Calculated properties

Within r2SCAN, TiZnGa in P-6m2 is found to have a unit-cell edge length a of 4.199 Å, a cell length c of 2.959 Å, a D_calc of 6.726 g/cm³, a mean NN distance of 2.563 Å and a minimum nearest-neighbour distance of 2.424 Å.
Tin replacing vanadium in O5 Ta1 V1 in No. 129 (1/4 substitution) was studied in r2SCAN, where its unit-cell edge length a equals 6.884 Å, its cell length c equals 3.978 Å, its ⟨d_NN⟩ (dopant site, 4-fold coordination) equals 1.924 Å and its ΔV_atom/V_atom equals 1.952 %.
Cd3 Mg1 Se3 Te1 in No. 156 was studied in HSE06, where its unit-cell edge length a equals 4.393 Å, its cell length c equals 14.32 Å, its D_calc equals 5.035 g/cm³, its mean NN distance equals 2.671 Å and its minimum nearest-neighbour distance equals 2.631 Å.
Within r2SCAN, manganese replacing molybdenum in C4 Hf1 Mo1 Zr2 in No. 160 (1/4 substitution) is found to have a unit-cell edge length a of 3.257 Å, a cell length c of 31.59 Å, a ⟨d_NN⟩ (dopant site, 6-fold coordination) of 2.201 Å and a ΔV_atom/V_atom of -0.384 %.
Within r2SCAN, PdPtNi2Ge2 in P4mm is found to have a unit-cell edge length a of 3.625 Å and a cell length c of 6.176 Å.
Within r2SCAN, Al4 Ir1 Rh1 in No. 12 is found to have a unit-cell edge length a of 8.583 Å, a unit-cell edge length b of 3.558 Å, a cell length c of 5.836 Å, a D_calc of 7.985 g/cm³, a mean NN distance of 2.618 Å and a conventional unit cell angle β of 109.8 degrees.
Within r2SCAN, lithium replacing gallium in alpha-gallium oxide (1/16 substitution) is found to have a unit-cell edge length a of 4.983 Å, a cell length c of 13.54 Å, a ⟨d_NN⟩ (dopant site, 6-fold coordination) of 2.098 Å and a ΔV_atom/V_atom of 0.629 %.
Phosphorus replacing tellurium in K2 Li2 Se1 Te1 in No. 99 (1/4 substitution) was studied in r2SCAN, where its unit-cell edge length a equals 4.606 Å, its cell length c equals 7.496 Å, its ⟨d_NN⟩ (dopant site, 4-fold coordination) equals 2.649 Å and its ΔV_atom/V_atom equals -2.577 %.
Within r2SCAN, Ag6 Cu1 in No. 139 is found to have a unit-cell edge length a of 2.893 Å and a cell length c of 27.52 Å.
Zirconium replacing uranium in La2O3-type uranium sesquinitride (1/12 substitution) was studied in PBEsol, where its unit-cell edge length a equals 3.646 Å, its cell length c equals 5.653 Å, its ⟨d_NN⟩ (dopant site, 7-fold coordination) equals 2.331 Å and its ΔV_atom/V_atom equals -0.969 %.
Pb substituting for Sr in infinite-layer SrCuO2 in P4/mmm (1 in 8) was studied in PBEsol, where its unit-cell edge length a equals 3.886 Å, its cell length c equals 3.444 Å, its ⟨d_NN⟩ (dopant site, 8-fold coordination) equals 2.637 Å and its ΔV_atom/V_atom equals 0.665 %.
Zinc replacing germanium (4-fold site) in Ag1 Cu4 Ge3 La2 in No. 115 (1/12 substitution) was studied in r2SCAN, where its unit-cell edge length a equals 4.292 Å, its cell length c equals 9.998 Å, its ⟨d_NN⟩ (dopant site, 4-fold coordination) equals 2.601 Å and its ΔV_atom/V_atom equals 0.105 %.
Within r2SCAN, Mn substituting for Ti in Ti2CrCo in Fm-3m (1 in 16) (remark: doubtful) is found to have a unit-cell edge length a of 6.008 Å, a ⟨d_NN⟩ (dopant site, 8-fold coordination) of 2.563 Å and a ΔV_atom/V_atom of -0.726 %.
Co substituting for Mg in Mg2FeO4 in I41/amd (1 in 8) was studied in PBEsol, where its unit-cell edge length a equals 5.861 Å, its cell length c equals 8.242 Å, its ⟨d_NN⟩ (dopant site, 6-fold coordination) equals 1.894 Å and its ΔV_atom/V_atom equals -1.378 %.
Ti2In2N in R-3m was studied in r2SCAN, where its unit-cell edge length a equals 3.131 Å, its cell length c equals 29.06 Å, its D_calc equals 6.852 g/cm³, its mean NN distance equals 2.395 Å and its minimum nearest-neighbour distance equals 2.106 Å.
Within r2SCAN, LiMnAsO5 in P-1 is found to have a unit-cell edge length a of 5.138 Å, a unit-cell edge length b of 5.369 Å and a cell length c of 6.852 Å.
Al substituting for Si in Pt5PbSi in P4/mmm (1 in 4) was studied in r2SCAN, where its unit-cell edge length a equals 4.000 Å, its cell length c equals 7.230 Å, its ⟨d_NN⟩ (dopant site, 8-fold coordination) equals 2.496 Å and its ΔV_atom/V_atom equals 0.450 %.
C7 Hf2 Nb2 Ti3 in No. 166 was studied in r2SCAN, where its unit-cell edge length a equals 3.163 Å and its cell length c equals 54.02 Å.
Sn substituting for Bi in Hf3Zr3ZnBi2 in P31m (1 in 12) was studied in r2SCAN, where its unit-cell edge length a equals 7.702 Å, its cell length c equals 3.892 Å, its ⟨d_NN⟩ (dopant site, 9-fold coordination) equals 3.016 Å and its ΔV_atom/V_atom equals -0.219 %.
Within r2SCAN, Ga substituting for Zn (12-fold site) in Mg7YZn5 in C2 (1 in 10) is found to have a unit-cell edge length a of 10.92 Å, a unit-cell edge length b of 9.645 Å, a cell length c of 5.379 Å, a ⟨d_NN⟩ (dopant site, 12-fold coordination) of 2.961 Å and a ΔV_atom/V_atom of 0.280 %.
Within r2SCAN, As3 Ga1 In2 in No. 6 is found to have a unit-cell edge length a of 7.307 Å, a unit-cell edge length b of 4.213 Å and a cell length c of 10.32 Å.
Within r2SCAN, Ir5 Pd1 in No. 164 is found to have a unit-cell edge length a of 2.728 Å and a cell length c of 13.38 Å.
Within PBEsol, a (10-10)-oriented slab of Ga1 Hf2 Ni4 Zn1 (≈10-Å-thick layer) is found to have a unit-cell edge length a of 4.034 Å, a unit-cell edge length b of 7.887 Å, a mean NN distance of 2.418 Å and a vertical height h between the lowest and highest atoms of 9.126 Å.
Within r2SCAN, nitrogen replacing oxygen (5-fold site) in strontium titanate in No. 74 (N doping level: 4.17%) is found to have a unit-cell edge length a of 5.524 Å, a unit-cell edge length b of 7.833 Å, a cell length c of 5.555 Å, a ⟨d_NN⟩ (dopant site, 2-fold coordination) of 1.988 Å and a ΔV_atom/V_atom of 0.838 %.